copper (100) (clean starting surface, added chlorine coverage 1.0 nm⁻²), recoil ejection of Cl from the surface, kick along the outward normal to the Cl atom, which has 4 Cl-Cu bonds to the surface and is outermost, 1.01 nm² cell at 0 K, one trajectory after a recoil of 3.771 eV by r²SCAN molecular dynamics (remark: the fragment may still share charge with the slab where its flight was stopped) → normal kinetic energy of the Cl atom at 13.21 fs 3.23 eV, normal kinetic energy of the Cl atom at 24.46 fs 2.53 eV, normal kinetic energy of the Cl atom at 40.16 fs 1.75 eV, normal kinetic energy of the Cl atom at 55.75 fs 1.26 eV, normal kinetic energy of the Cl atom at 77.96 fs 0.91 eV
anatase titanium dioxide in I4$_{1}$/amd, Y$_\text{Ti}$, charge +1, spin 1, about D2d symmetry, nucleus: O with 3 Ti at 1.92 to 1.99 Å, 2.68 Å from the atom with the most spin, mean of 8 alike by r²SCAN on HSE06 geometries (remark: a lower, rearranged state exists; the sign means little, as η is near 1) → ¹⁷O C$_{Q}$ 1.05 MHz
monoclinic hafnium oxide, (H$_\text{i}$ + La$_\text{Hf}$) complex, charge +1, spin 1/2, about C1 symmetry, nucleus: Hf with 7 O at 2.02 to 2.28 Å, 3.91 Å from the atom with the most spin by r²SCAN on HSE06 geometries → N↑ − N↓ in the atom's Voronoi cell 0.004 electrons
amorphous multicomponent oxide with In, Ga and Zn cations in a mole ratio of 2:1:2, In atom (bonded to 5 O; to 6 O without the defect; 3.65 Å from the defect) at interstitial H (charge -1; as a hydroxyl; nearest metals Zn at 2.6 Å, In at 2.7 Å, In at 2.7 Å, In at 2.8 Å and Zn at 3.0 Å) by DFT-r2SCAN (remark: such values missed their lab check, which had only other elements; a learned potential made the glass; metals trap two of the electrons, and in HSE06 such forms are almost never as stable as charge +1; includes a lasting rearrangement of the glass) → ¹¹⁵In nuclear quadrupole coupling constant (C_Q) 98 MHz, η$_{Q}$ 0.86
NiAl(110) (clean surface), full inhibitor layer of aniline (bound by aniline → C6H6N* + ½ H2), 0.92 nm² cell, 4.3 molecules per nm² by optB88-vdW//r²SCAN+rVV10 (remark: r2SCAN+rVV10 missed its lab check on layers' densities and losses) → total reaction energy of the layer divided by its number of molecules -0.75 eV, reaction energy of re-inserting the least stable molecule into the layer -0.88 eV
reaction Si(OH)$_{3}$-SiH$_{3}$ + F⁻ (Si-Si cleavage, aqueous, Si cluster model), 6 further explicit waters, etchant at 1 mol/L, associative path by PBE0-D3(BJ)/SMD//B3LYP-D4 (remark: this method missed its lab check) → free energy of the pre-reaction complex with respect to the isolated reactants at 25 °C -3.9 kJ/mol, ΔG‡(TS1) vs. separated reactants (Si–F formation, 25 °C) 34.5 kJ/mol, free energy of intermediate 1 (adduct) at 25 °C with respect to the separated reactants 24.0 kJ/mol, G(TS2) − G(separated reactants) for the Si–Si bond-breaking step at 25 °C 45.2 kJ/mol, Gibbs free energy change at 25 °C from the separated reactants to the second intermediate, with the bond broken and a new group bonded to the central atom 12.9 kJ/mol, TS3 free energy referenced to the free reactants (H transfer, 25 °C) 11.1 kJ/mol
amorphous In-Ga-Zn oxide (In:Ga:Zn = 1:3:2), O vacancy holding one H (charge 0; as H on metal; the missing O was bonded to 1 Ga and 3 Zn; nearest metals Zn at 1.4 Å, Ga at 1.8 Å, Ga at 3.2 Å, Zn at 3.4 Å and Ga at 3.6 Å) by DFT-r2SCAN (remark: not checked against measurements; a learned potential made the glass; this form is never the stable one in HSE06) → rms EPR linewidth ΔB$_{rms}$ (whole pattern, In, Ga and H hyperfine structure) 63.2 mT, root-mean-square width of the entire electron spin resonance spectrum arising from indium, gallium and hydrogen hyperfine interactions (neglecting the nucleus that broadens it most) 4.3 mT, spin participation number divided by the number of atoms in the cell (N ≈ 170) 0.035
face-centred cubic Ir(111) contact with a 4-atomic-layer rocksalt-structure ZrN(001) interlayer, listed from the bottom up, matched at 5:3:5 surface cells, strained by up to 1.8%, each crystal's close-packed rows turned from the last one's by 14° then 14°, the two leads aligned by PBEsol + Landauer transport (remark: the same calculation in r2SCAN missed its lab check on sharp joins of pure metals; an idealized interface) → area-specific resistance 17.9 fΩ m², average electron reflection coefficient 97.2 %, Landauer conductance per unit area 0.05419 ×10¹⁵ S/m²
amorphous GaZnO_x (Ga/Zn = 1/1), Ga atom (neighbours O at 1.83, 1.88 and 1.90 Å; H at 1.56 Å; nearest metal Zn at 2.95 Å; 1.56 Å from the defect) at an O vacancy holding two H (charge +2; as one H on metal and a hydroxyl; the missing O was bonded to 2 Ga and 2 Zn; nearest metals Ga at 1.8 Å, Zn at 2.6 Å, Zn at 2.9 Å, Ga at 3.0 Å and Zn at 3.1 Å) by HSE06 on r²SCAN geometries (remark: such values missed their lab check; a learned potential made the glass) → quadrupole interaction constant C_Q of the ⁷¹Ga nucleus -26.7 MHz, η$_{Q}$ 0.07
amorphous InGaZnO4 of low density (5.53 g/cm³), Zn atom (bonded to 4 O at 1.93 to 2.00 Å), defect-free, quenched sample 1 by r²SCAN with semicore states (remark: such values missed their lab check; a learned potential made the glass) → ⁶⁷Zn quadrupole coupling constant (C_Q) -15.8 MHz
surface reaction cyclo[CH$_{2}$CH$_{2}$CH$_{2}$CH$_{2}$CH$_{2}$CH$_{2}$](ads) → cyclo[CH$_{2}$CH$_{2}$CH$_{2}$CH$_{2}$CH$_{2}$CH](ads) + H(ads) on Mo(111) by rev-vdW-DF2 (remark: this method missed its lab check) → E$_{a}$ from the adsorbed reactant 0.57 eV, E$_{a}$,app (from the gas-phase reactant) -0.03 eV
α-quartz silica in P3$_{2}$21, (C$_\text{O}$ + C$_\text{O}$) complex, charge +1, spin 1/2, about C1 symmetry, nucleus: Si with 3 O at 1.59 to 1.60 Å and 1 C at 1.88 Å, 3.08 Å from the atom with the most spin by DFT-HSE06 (remark: this charge is never the stable one; the isotropic part lacks core polarization) → ²⁹Si A-tensor principal component of least magnitude -79.7 MHz, ²⁹Si principal hyperfine coupling constant (intermediate in magnitude) -79.9 MHz, ²⁹Si HF tensor principal value A$_{ii}$ (largest in magnitude) -104 MHz
Ir(111), with a quarter layer of O in fcc hollows (2×2), Ge atom (in GeH2; bonded to 2 H, and to 2 Ir of the surface) of reacted GeH4 (split into GeH2 (on Ir) and 2 × H (on Ir)), coverage 0.98 per nm² by RPBE ΔSCF on r²SCAN+rVV10 geometries (remark: its lab check passed, but had no case like this; a 3p hole stands in for the 3d one; other products may be lower) → BE(Ge 3d5/2) relative to the Fermi edge with single-line experimental calibration 29.15 eV
clean Cu(111) vs. hydroxylated m-ZrO$_{2}$(-111) with 4.5 bridging OH/nm², initial uptake of tetrakis(dimethylamido)zirconium after the inhibitor (dimethylamino)trimethylsilane (100 Pa; a layer with a one-molecule gap in each cell wherever it stays), precursor at 10 Pa by transition-state theory on r²SCAN+rVV10 (no better than guessing on published processes) (remark: this method missed its lab check on sticking probabilities; first steps on ideal surfaces, not a film's selectivity; this approach missed its lab check on selectivity) → decadic logarithm of the uptake rate ratio r(Cu(111))/r(ZrO$_{2}$) at 150 °C 3.1
subsurface O_i in WSi$_{2}$(112) (tetragonal, Si termination), the most weakly bound atom of an adsorbed layer of 4.8 O atoms/nm² (4 per cell), with the others left on the surface, most stable site up to 2.15 Å deep by r²SCAN+rVV10 on rescaled rev-vdW-DF2 geometries (remark: the same calculation in rev-vdW-DF2 missed its lab check on pure metals) → relative energy (on-surface oxygen taken as zero) 2.54 eV
amorphous InGaO_x (In/Ga = 1/5), Ga atom (neighbours O at 1.83, 1.84, 1.85 and 1.86 Å; nearest metal Ga at 3.01 Å; 6.86 Å from the defect) at an O vacancy holding one H (charge 0; as H on metal; the missing O was bonded to 1 In and 2 Ga; nearest metals Ga at 1.8 Å, In at 2.1 Å, Ga at 2.7 Å, Ga at 3.5 Å and Ga at 3.6 Å) by HSE06 on r²SCAN geometries (remark: a learned potential made the glass; it may ionize in a larger cell; this form is never the stable one in HSE06) → site-projected s spin magnetisation (PAW sphere) 0.013 electrons, spin-up minus spin-down p occupancy of the atom's PAW sphere 0.006 electrons, d spin density integrated over the atom's PAW sphere 0.001 electrons
AlCl₃ on GaN(0001) with 0.75 Cl per top Ga atom, molecular adsorbate, areal density 0.95 nm⁻² by ωB97M-V//r²SCAN+rVV10 (remark: not checked against measurements; the slab has an unscreened polarization field; counts from the monomer, though the vapour can be largely dimers) → ΔE$_{ads}$ (negative means binding) -0.60 eV
P42/nmc tetragonal HfO$_{2}$, Pb on 3.12% of cation sites, compensating O vacancies on 1.56% of O sites, stress-free, one quasi-random Hf31PbO63 cell by r²SCAN+rVV10 (remark: the tetragonal cell is distorted, and is tetragonal only on average) → effective coordination number of lead 6.3, mean Pb bond length 2.456 angstrom, effective coordination number of hafnium 6.7, mean Hf bond length 2.134 angstrom, effective coordination number of oxygen 3.4, mean O bond length 2.138 angstrom
LiAg2Ge in Fm-3m, (111) top surface, current along [10-1], single crystal with fully diffuse surfaces by r²SCAN + a Boltzmann size-effect model (remark: not checked against measurements; its bulk resistivity comes from a calculation that missed its lab check; the phonons aren't converged) → 295 K resistivity of a square nanowire, 5 nm × 5 nm cross-section 37.0 μΩ cm, 295 K resistivity of a square nanowire, 10 nm × 10 nm cross-section 24.8 μΩ cm, 295 K resistivity of a square nanowire, 20 nm × 20 nm cross-section 18.8 μΩ cm
indium phosphide (InP), V$_\text{In}$, charge 0, spin 1/2, about Cs symmetry, nucleus: In with 3 P at 2.59 to 2.70 Å and 1 In at 3.09 Å, 3.65 Å from the atom with the most spin, mean of 2 alike by DFT-HSE06 (remark: a lower, rearranged state exists; the state is in doubt; the isotropic part lacks core polarization) → ¹¹⁵In isotropic hyperfine constant 480 MHz, axial hyperfine parameter b for indium-115 (with A∥ = a + 2b) 20.4 MHz
pristine TiN (100) facet, C atom (bonded to 3 H and Si; one of 3 alike) of intact adsorbed SiMe3(NMe2), coverage 0.86 per nm² by r²SCAN ΔSCF on r²SCAN+rVV10 geometries (remark: not checked against measurements) → C 1s core-level shift in the initial-state approximation, referenced to C bonded to 3 H and Si in gaseous Me3SiNMe2 and vacuum-aligned by adding the adsorbate-free surface's work function 0.88 eV
gas-phase dissociation SeCl(OMe) → SeCl + OCH3 by r²SCAN-D4//ωB97X-D3(BJ) (remark: not checked against measurements) → ΔE$_{diss}$(0 K) 2.17 eV
AlTi$_{2}$C in P6$_{3}$/mmc, H$_\text{i}$, under 1 bar of H2, if no compound forms by r²SCAN+rVV10 on rescaled r²SCAN geometries (remark: not checked against measurements; beyond the dilute limit, so only a formal value) → common logarithm of the equilibrium H-to-host atom ratio in solid solution at 100 °C 0.3, common logarithm of the equilibrium H-to-host atom ratio in solid solution at 400 °C -1.4
reaction [Au(H$_{2}$O)$_{2}$]⁺ + C$_{3}$H$_{4}$N$_{2}$ ⇌ [Au(C$_{3}$H$_{4}$N$_{2}$)(H$_{2}$O)]⁺ + H$_{2}$O in aqueous solution, ligand, in any protonation state: imidazole by ωB97M-V/SMD//B3LYP-D4 with 12 explicit outer waters (remark: this method missed its lab check; the method's mean absolute error on like measurements is 1.8 log units) → decadic logarithm of the complexation constant at 25 °C 9.4, standard Gibbs energy of reaction (Δ$_{r}$G°) at 25 °C -53.5 kJ/mol